| formula | case | theory | remark | r(Cl-Mo) [Å] | length of the Cl-Ti bond to the substrate [Å] | height h above the top non-H atom of the adsorbate-free slab [Å] |
|---|---|---|---|---|---|---|
| bare C54-TiSi2(001) | Cl atom (bonded to Mo, and to Ti of the surface; one of 2 alike) of intact adsorbed MoO2Cl2, coverage 0.64 per nm² | r²SCAN+rVV10 | the thin slab distorts; the surface is metastable, as it has a lower form; partly dissociated, with a bond stretched by over 18%; at best metastable, as a reacted form is lower | 2.68 | 2.68 | 2.3 |